DFT results

When the (001) surface of Mg30CdZnO32 in P4/mmm (ending in Mg8O7 over O, from the bulk band edges) is calculated with DFT-r2SCAN, the ionization energy is 4.68 eV.
We ran DFT-r2SCAN on a dilute P impurity in δ-WN in P-6m2, hexagonal (remark: it replaces N) and found that its solution energy E_sol at solute saturation is 1.01 eV and its volume difference relative to the pure host is 9.5 Å³ per solute atom.